Calculated properties

wurtzite ZnTe in P6$_{3}$mc, No. 186 (biaxial ε$_{∥}$ = +0.5%, (0001) plane) was studied in DFT (PBE), where its lowest zone-center optical phonon frequency (negative if imaginary) equals 41.35 1/cm.

GeSi$_{5}$ in Imm2, No. 44 (at 2 GPa) was studied in DFT (PBEsol), where its lowest zone-center optical phonon frequency (negative if imaginary) equals 108.4 1/cm.

RhHgPb4 in I422 was studied in PET-OMAD-S (machine-learned potential), where its lowest zone-center optical phonon frequency (negative if imaginary) equals 17.68 1/cm.

zirconium tantalum carbide (ZrTa$_{2}$C$_{3}$) in P-3m1, No. 164 (+1.6% uniaxial strain parallel to [0001]) was studied in PET-OMAD-S (machine-learned potential), where its lowest zone-center optical phonon frequency (negative if imaginary) equals 103.8 1/cm.